{"compound": "N vacancy with added 2 F near the interface of Si3N4 on Si(001)", "system": "0.1 Å into the Si from interface 1", "method": "hybrid DFT (HSE06)", "remark": "one site in one model", "net spin magnetic moment in charge state +1 [Bohr magnetons]": 0.00}
{"compound": "bare W(110)", "system": "MoCl5 adsorbed on a full inhibitor layer of butyl(dimethylamino)dimethylsilane (bound by SiMe2(nBu)(NMe2) → SiC8H20N* + ½ H2; 2.0 per nm²), 1.48 nm² cell, gas at 10 Pa", "method": "transition-state theory on r2SCAN+rVV10", "remark": "not checked against measurements; the inhibitors move aside, over an unknown barrier; with estimated vibrations", "log10 of the fractional coverage of physisorbed or chemisorbed intact molecules in equilibrium with the gas at 400 °C, not counting reactions": 0.0}